Calculated properties

crystal & symmetry & case & theory & remark & result \\
\hline
HfZrMoIr (110) surface & F$\bar{4}$3m & 6.9 Å slab & HSE06 & doubtful: it includes the strain energy of another functional's geometry & surface formation energy 2.59 J/m^2 \\
CsKPt$_{2}$O$_{4}$ (010) surface & Amm2 & 10.2 Å slab & r2SCAN & doubtful & E$_{vac}$ − E$_{F}$ 3.45 eV \\
CaCu3 & R-3m & (11-20) surface, 4.1 Å film & r2SCAN & - & mean nearest-neighbour (NN) spacing 2.489 Å; film thickness measured between the outermost atomic centers 2.034 Å; smallest interatomic separation 2.363 Å \\
PbSnPo$_{2}$ (11$\bar{2}$0) surface & R$\bar{3}$m & 9.2 Å slab & optB88-vdW & - & ionization potential 4.43 eV \\
MnCoGe & Pnma & - & HSE06 & doubtful: it includes the strain energy of another functional's geometry & enthalpy of formation -0.07 eV atom⁻¹ \\
La$_{2}$CoGe$_{2}$ & C2/m & - & PBEsol & - & mean density of states in a window of roughly ±0.4 eV centred on E$_{F}$ 0.832 states/eV per atom \\
Pt$_{4}$Ni$_{4}$Ga & I4/mmm & - & PBEsol+DMFT & - & long-time d-shell moment in the paramagnet (maximum over sites) 0.269 μ_B; largest instantaneous d-shell moment m$_{inst}$ 1.044 μ_B; quasiparticle mass enhancement 1.690 \\
NbW$_{4}$ & C2/m & - & r2SCAN & - & volume per atom 16.2 Å³ per atom \\